Simulation summary

film of P-6m2 NbN (10-10) on P6$_3$/mmc AgCoO$_2$ (10-10) by r2SCAN+rVV10 (remark: this method failed a lab check: work of separation) => work of separation 1.66 J/m^2
Fm-3m Pt(111) on P63/mmc WS2(0001) by r2SCAN+rVV10 (remark: this method failed a lab check: work of separation) => work of separation 0.904 J/m^2